Computed values

| compound | space group | system | lab value | theory | remark | electron affinity [eV] |
|---|---|---|---|---|---|---|
| Al2O3 | - | (0001)-cut slab, t ≈ 9 Å, outermost Al atoms replaced with Ga | - | PBEsol | - | 2.44 |
| SnO | #31 | nanosheet, 1L nanosheet | SnO (P4/nmm): electron affinity = 3.8 eV (printed film about 4 nm thick, UPS) | HSE06@PBE | - | 2.70 |
| ZnO | - | (110)-cut slab, t ≈ 10 Å, outermost Zn atoms replaced with Mg | - | PBE | - | 3.79 |
| Sn3Ge2S7Se3 | - | sheet | - | PBE | doubtful | 5.46 |
| Y2O3 | #167 | (0001) surface plane, 10.0 Å thick film | Y2O3 (Ia-3): electron affinity = 1.84 eV | LDA | - | 1.31 |
| ZrTiO4 | #13 | (0 0 1) surface plane, 7.6 Å thick film | - | LDA | - | 3.81 |
| Na5LiC6 | #44 | (0 1 0) surface plane, 12.1 Å thick film | - | LDA | - | 1.63 |
| TiSiC2 | P63mc | (11-20) surface, 4.8 Å film | - | PBE | - | 4.07 |
| Ga4AlAs5 | R3m | (11-20) surface, 4.1 Å film | - | optB88-vdW | - | 3.65 |
| geikielite (MgTiO3) | - | (11-20) surface plane, 5.1 Å thick film | - | LDA+U | - | 3.49 |
| GaAlNP | #156 | (11-20) surface plane, 5.2 Å thick film | - | WC | - | 4.07 |
| Mo2TeS3 | #8 | nanosheet, 2-layer slab | - | PBE+D3(BJ) | doubtful | 3.56 |